* Ni2GaS3 [Cc]: DFT-r2SCAN width of the hyperbolic range of photon energy 0.00 eV, chroma C* 5, lightness L* 52, redness a* 4, yellowness b* -3, share of sunlight that a flat surface absorbs 67 %
* AlGa₃U₂ [P6₃/mmc, #194]: DFT-r2SCAN width of the hyperbolic range of photon energy 0.00 eV, chroma C* 4, lightness L* 81, redness a* -2, yellowness b* 4, least plasma energy over polarisations 2.27 eV
* NbTlSe₂ [P6̄m2, #187]: DFT-r2SCAN width of the hyperbolic range of photon energy 0.00 eV, chroma C* 8, lightness L* 70.5, redness a* -7, yellowness b* 4, least plasma energy over polarisations 1.55 eV
* InCu₃ [P6₃/mmc, #194]: DFT-r2SCAN width of the hyperbolic range of photon energy 0.00 eV, chroma C* 28, lightness L* 81, redness a* 22, yellowness b* 16, least plasma energy over polarisations 8.17 eV
* Nb₅Se₂ [I4/mmm, #139]: DFT-r2SCAN width of the hyperbolic range of photon energy 0.00 eV, chroma C* 7, lightness L* 76, redness a* 4, yellowness b* 6, least plasma energy over polarisations 2.14 eV
* Ti₂Ba₂O₅ [P4/mmm, #123]: DFT-r2SCAN width of the hyperbolic range of photon energy 0.00 eV, chroma C* 6, lightness L* 45, redness a* -2, yellowness b* -6, least plasma energy over polarisations 0.84 eV
* Sb4PSe7 [P-3m1]: DFT-r2SCAN width of the hyperbolic range of photon energy 0.00 eV, chroma C* 3, lightness L* 86, redness a* -2, yellowness b* 1, least plasma energy over polarisations 1.43 eV
* CuNi₉Ta₂ [P4/mmm, #123]: DFT-r2SCAN width of the hyperbolic range of photon energy 0.00 eV, chroma C* 1, lightness L* 83, redness a* 1, yellowness b* 0.0, least plasma energy over polarisations 2.08 eV